First-principles data

compound, space group, theory, shear modulus [GPa], Young's modulus [GPa], Poisson ratio, density [g/cm³], hydrostatic bulk modulus [GPa], universal anisotropy index
SrAgAu₂In, "I4̄m2, no. 119", r²SCAN, 17.6, 48.7, 0.38, 9.87, 68.3, 0.59
Sr₃PdCu, "P2₁/m, no. 11", r²SCAN, 12.7, 32.3, 0.27, 4.31, 23.4, 1.3
MgPt₂Zn₂Ga₂, "R3̄m, no. 166", r²SCAN, 40.6, 110, 0.35, 10.2, 123, 1.7
Mn2Ga2Se5, P-3m1, r2SCAN+rVV10, 21.7, 55.4, 0.28, 5.20, 39.4, 0.90
GaZr₄Se₈, "R3̄m, no. 166", r2SCAN+rVV10, 27.5, 62.4, 0.14, 5.31, 24.0, 1.7
Pr2Zn5Sn, Cmcm, r²SCAN, 48.0, 119, 0.24, 7.22, 75.1, 0.20
Sr₂Zn₃Al₂, "C2/m, no. 12", r²SCAN, 25.0, 63.5, 0.27, 4.41, 45.6, 1.3
YHfN2, R-3m, r²SCAN, 164, 396, 0.20, 9.52, 223, 0.05
LiCaN, "Pnma, no. 62", r²SCAN, 43.4, 109, 0.26, 2.39, 75.3, 0.13
Cu₂AsS₃, "Cmc2₁, no. 36", r²SCAN, 17.2, 47.3, 0.37, 4.19, 60.5, 2.4
ErZnAl, P63/mmc, r²SCAN, 60.7, 145, 0.19, 7.20, 76.5, 0.53
CuVTe₂, "P2₁/m, no. 11", r²SCAN, 34.4, 85.8, 0.24, 6.66, 55.1, 0.13
BaSr₂In₃, "P4/mmm, no. 123", r²SCAN, 17.7, 44.2, 0.25, 5.18, 29.0, 2.1
Ti₅Mn₄Ga, "P4/mmm, no. 123", r²SCAN, 61.9, 155, 0.25, 6.27, 105, 0.13
Zr₃IrPtAuZn₃, "P6̄, no. 174", r²SCAN, 58.1, 155, 0.33, 11.1, 151, 0.48
La₂Zn₁₂Al₅, "R3̄m, no. 166", r²SCAN, 42.1, 108, 0.29, 6.22, 84.3, 0.06